According to PBE0, beta-gallium oxide has a computed Eg of 4.90 eV. In experiments on it, the band gap is 4.9 eV (bulk).
At the r2SCAN+rVV10 level, hexagonal DyPt2In (space group P63/mmc, #194) (remark: 4f levels left out) shows a computed Eg of 0.00 eV.
According to GW (G₀W₀@r2SCAN), orthorhombic CaO3 (space group Aea2, #41) (start: r²SCAN) has a computed Eg of 5.99 eV.
According to r2SCAN+rVV10, orthorhombic thorium digermanide (space group Cmmm, #65) has a computed Eg of 0.00 eV.
At the DFT-HSE06 level, orthorhombic yttrium oxynitrate (space group Pcca, #54) shows a computed Eg of 4.58 eV.
According to DFT-HSE06, orthorhombic Ra2Ac2O5 (space group Cmce, #64) has a computed Eg of 4.48 eV.
According to DFT-HSE06, monoclinic sodium trithiocarbonate (space group C2/c, #15) has a computed Eg of 2.25 eV.
According to DFT-HSE06, monoclinic Ba3In2(PO4)4 (space group P21/c, #14) has a computed Eg of 5.86 eV.
At the DFT-HSE06 level, cubic AcAlO3 (space group Pm-3m, #221) shows a computed Eg of 5.60 eV.
At the DFT-HSE06 level, HfV2O6 (space group Pbcn) shows a computed Eg of 2.17 eV.
At the DFT-r2SCAN level, monoclinic Gd8Nb7VO32 (space group C2, #5) shows a computed Eg of 3.36 eV.
According to DFT-HSE06, orthorhombic Ca2TiO4 (space group Pbam, #55) has a computed Eg of 4.33 eV.
According to an optimally tuned hybrid with spin-orbit coupling, CuAl3P2Se2 (space group P-4m2) has a computed Eg of 2.23 eV.
According to DFT-HSE06, tetragonal Ga2TeS2 (space group I41md, #109) has a computed Eg of 3.02 eV.
At the DFT-HSE06 level, Ba3Nb16O23 (space group Cmmm) shows a computed Eg of 0.00 eV.
At the r2SCANh level, monoclinic Al15BC8S8 (space group C2, #5) shows a computed Eg of 2.58 eV.